DFT results

Q: What does r²SCAN+rVV10 give for WOBrF in No. 71 (remark: the magnetic order is undecided)?
A: The Fermi-level spin polarization magnitude is 10 %.